Calculated properties

crystal & symmetry & system & method & remark & result \\
\hline
Al3 As2 P1 & Cc & neutral Al monovacancy (site 2 of 3), 36-atom host supercell & GGA-PBE & doubtful: the moment doesn't fit the electron count, so bands are partly filled on this k-mesh & net spin moment of the cell 1.308 μB; largest spin moment on one atom 0.116 μB \\
Y2TaNbO8 & P2 & neutral Nb-on-Y antisite (site 2 of 2), 24-atom cell & GGA-PBEsol & - & net spin moment of the cell 2 μB; largest spin moment on one atom 0.697 μB \\
O4 Sc1 Ta1 & Cmmm & neutral Sc monovacancy, 24-atom supercell at -3% (100) epitaxial strain, {110} in tetragonal indexing & GGA-PBEsol & doubtful & net spin moment of the cell 3 μB \\
Ge2 N8 Si1 Sn3 & Pm & vanadium on the Sn site (site 3 of 3), on 1 of 9 sublattice sites & r²SCAN & - & net spin moment of the cell 1 μB; largest spin moment on one atom 0.748 μB \\
Al1 As1 B1 Sb1 & R3m & neutral As monovacancy, 28-atom host supercell & vdW-DF-C09 & - & net spin moment of the cell 0.957 μB; largest spin moment on one atom 0.395 μB \\
Hf3 S1 Se5 & P3m1 & As on the Se site (site 1 of 5), on 1 of 20 sublattice sites & LDA & doubtful & net spin moment of the cell 0.014 μB; largest spin moment on one atom 0.004 μB \\
Ba1 O3 Ti1 & Amm2 & neutral O monovacancy (next to 1 Ti), (001)-oriented, in-plane biaxial strain of -1.6%, supercell size 30 atoms & GGA-PBEsol & doubtful: the moment doesn't fit the electron count, so bands are partly filled on this k-mesh & net spin moment of the cell 1.236 μB; largest spin moment on one atom 0.096 μB \\
Al1 Ga1 N3 Sc1 & P3m1 & neutral Al monovacancy (site 2 of 2), 36-atom host supercell & r²SCAN & doubtful: the moment doesn't fit the electron count, so bands are partly filled on this k-mesh & net spin moment of the cell 2.786 μB; largest spin moment on one atom 0.390 μB \\
In4 S1 Se2 Te1 & P3m1 & As on the Se site (site 2 of 2), on 1 of 8 sublattice sites & PBE+D3(BJ) & doubtful: the moment doesn't fit the electron count, so bands are partly filled on this k-mesh & net spin moment of the cell 0.732 μB; largest spin moment on one atom 0.066 μB \\
Al1 Ba2 O6 Ta1 & P4/mmm & Zn on the Al site, on 1 of 4 sublattice sites & r²SCAN+D3(BJ) & doubtful & net spin moment of the cell 1 μB; largest spin moment on one atom 0.159 μB \\
Ge5 Si7 & P3m1 & Al on the Ge site (site 5 of 5), with 5% aluminum & GGA-PBE & doubtful: the moment doesn't fit the electron count, so bands are partly filled on this k-mesh & net spin moment of the cell 0.553 μB; largest spin moment on one atom 0.076 μB \\
Al1 Ga3 N3 P1 & Cm & Zn on the Ga site (site 3 of 3), with 5.56% zinc & LDA & doubtful & net spin moment of the cell 0.333 μB; largest spin moment on one atom 0.095 μB \\
Mg1 S4 Se1 Zn4 & Cm & P on the S site (site 2 of 4), on 1 of 12 sublattice sites & GGA-PBEsol & doubtful & net spin moment of the cell 0.370 μB; largest spin moment on one atom 0.066 μB \\
ferroelectric NaNO₂ & - & S on the N site, on 1 of 8 sublattice sites & GGA-PBE & - & net spin moment of the cell 1 μB; largest spin moment on one atom 0.508 μB \\
O3 Si1 Zn1 & C2/m & neutral Si monovacancy, 30-atom host supercell & AM05 & - & net spin moment of the cell 4 μB; largest spin moment on one atom 0.537 μB \\
ordered Mg₀.₅Zn₀.₅O & Pmn2₁ & neutral Zn monovacancy, in-plane biaxial strain of +0.8%, (001) orientation (parent hexagonal {0001}), 32-atom simulation cell & GGA-PBE & - & net spin moment of the cell 2 μB; largest spin moment on one atom 0.303 μB \\